TlLiOS (space group P4/nmm, No. 129) by LDA => E_f -0.8 eV per atom
Hf₄Sn₂CN (space group P3̄m1, No. 164) by PBEsol => E_f -1.0 eV per atom
cubic strontium ferrate(IV) by PBEsol => E_f -2.1 eV per atom
SrBaZr₂O₆ (space group Fm3̄m, No. 225) by MACE-MPA-0 (machine-learned potential) => E_f -3.4 eV per atom
HfPtSi₂ (space group Pmn2₁, No. 31) by PET-MAD-S 1.6 (machine-learned potential) => E_f -0.6 eV per atom
Y₂Sc₄AlN₇ (space group Imm2, No. 44) by PET-OMAD-S (machine-learned potential) => E_f -1.8 eV per atom
perovskite Ti₃AlC by PBEsol => E_f -0.6 eV per atom
Hg₂TeS (space group Fmmm, No. 69) by LDA (remark: doubtful: it includes the strain energy of another functional's geometry) => E_f 0.1 eV per atom
LiRhAl2 (space group Fm-3m) by SCAN => E_f -0.9 eV per atom
K₄Sb₃Br₃ (space group Cm, No. 8) by PET-OMAD-S (machine-learned potential) => E_f -1.0 eV per atom
PbGe₂SnTe₅ (space group P3m1, No. 156) by MS2 (remark: doubtful: it includes the strain energy of another functional's geometry) => E_f -0.1 eV per atom
Cu2ZnSnO4 (space group P4mm) by r2SCAN (remark: doubtful: it includes the strain energy of another functional's geometry) => E_f -0.9 eV per atom